Computed values

LDA on r²SCAN+rVV10 geometries gives Gd-doped 180° (100) domain wall (Gd on the Zr site) in the polar orthorhombic Pca2_1 phase of ZrO<sub>2</sub> (with the tetragonal pattern kept and the polar layers in register, charge -1, defect at (0, 0, 0) of the non-polar parent's cell, one defect per 51 Å² of wall) (remark: not checked against measurements; uncorrected for its images' field, which can attract the wall) a magnitude of ΔE between the domains on either side of the wall of 0.004 eV.

HSE06 on r²SCAN+rVV10 geometries gives Al in place of Hf at the 180° domain wall on (010) in polar orthorhombic (Pca21) HfO2 (with the tetragonal pattern kept and the polar layers in register, at -2% biaxial strain across the polar axis, charge -1, defect at (0, 0, 0) of the non-polar parent's cell, one defect per 52 Å² of wall) (remark: not checked against measurements; uncorrected for its images' field, which can attract the wall) a magnitude of ΔE between the domains on either side of the wall of 0.000 eV.

PBEsol on r²SCAN+rVV10 geometries gives a substitutional Gd atom occupying the Hf site at the (011) wall between head-to-tail 90° domains in polar orthorhombic Hf<sub>0.5</sub>Zr<sub>0.5</sub>O<sub>2</sub> (Pca21) (a twin that exchanges b and c, by the operation (a,c,b), cations ordered in planes that alternate along a, charge -1, defect at (0, 0, 0) of the non-polar parent's cell, one defect per 75 Å² of wall) (remark: not checked against measurements; the periodic cell distorts the wall's potential step; uncorrected for its images' field, which can attract the wall) a magnitude of ΔE between the domains on either side of the wall of 0.001 eV.

r²SCAN+rVV10 predicts that (Sr_Hf, V_O) defect pair at the 180° domain wall parallel to (100) in the polar orthorhombic Pca2₁ phase of Hf<sub>0.5</sub>Zr<sub>0.5</sub>O<sub>2</sub> (with the tetragonal pattern reversed and the polar layers in register, cations ordered in planes that alternate along c, charge 0, defect at (0, 0, 0) and (0.25, -0.25, 0.25) of the non-polar parent's cell, 3-fold O site, one defect per 51 Å² of wall) (remark: not checked against measurements) has a magnitude of ΔE between the domains on either side of the wall of 0.008 eV.

LDA on r²SCAN+rVV10 geometries predicts that La-doped 180° (010) domain wall (La on the Hf site) in the polar orthorhombic Pca2_1 phase of HfO<sub>2</sub> (with the tetragonal pattern kept and the polar layers in register, at -2% biaxial strain across the polar axis, charge -1, defect at (0, 0, 0) of the non-polar parent's cell, one defect per 52 Å² of wall) (remark: not checked against measurements; uncorrected for its images' field, which can attract the wall) has a magnitude of ΔE between the domains on either side of the wall of 0.001 eV.

PBEsol on r²SCAN+rVV10 geometries gives (Si_Hf, V_O) defect pair at the 180° domain wall parallel to (010) in the polar orthorhombic Pca2₁ phase of HfO<sub>2</sub> (with the tetragonal pattern kept and the polar layers in register, charge 0, defect at (0, 0, 0) and (0.25, -0.25, 0.25) of the non-polar parent's cell, 3-fold O site, one defect per 53 Å² of wall) (remark: not checked against measurements; the defect partly reverses its neighbours) a magnitude of ΔE between the domains on either side of the wall of 0.390 eV.

r²SCAN on r²SCAN+rVV10 geometries gives O_i at the 180° domain wall on (100) in o-phase Hf<sub>0.5</sub>Zr<sub>0.5</sub>O<sub>2</sub> (space group 29, Pca2₁) (with the tetragonal pattern reversed and the polar layers in register, cations ordered in planes that alternate along c, charge -2, defect at (0, 0, 0.5) of the non-polar parent's cell, one defect per 51 Å² of wall) (remark: not checked against measurements; uncorrected for its images' field, which can attract the wall) a magnitude of ΔE between the domains on either side of the wall of 0.012 eV.